Simulation summary

tetragonal rutile SnO$_2$, Zn-H pair (Zn$_{Sn}$–H$_{i}$), charge 0, spin 1/2, about C1 symmetry, nucleus: Sn with 6 O at 2.05 to 2.08 Å, 4.8 Å from the atom with the most spin
functional: r2SCAN on HSE06 geometries
remark: the isotropic part lacks core polarization
isotropic component of the tin-119 hyperfine tensor: 22.9 MHz
anisotropic part (A∥ − a)/2 of the ¹¹⁹Sn hyperfine interaction: -0.74 MHz